Simulation summary

## cubic O₃Y₂ in Ia3̄, Ge–Hf defect pair (GeY–HfY), charge -1, spin 1/2, on the Y site with 6 O at a mean 2.28 Å and the Y site with 6 O at a mean 2.28 Å, about C1 symmetry, nucleus: Y with 6 O at 2.27 to 2.33 Å, 3.3 Å from the atom with the most spin
r2SCAN on HSE06 geometries results
remark: the isotropic part lacks core polarization
⁸⁹Y Fermi contact coupling a_iso: 0.92 MHz
⁸⁹Y dipolar hyperfine coupling constant T (A∥ = A_iso + 2T): -0.76 MHz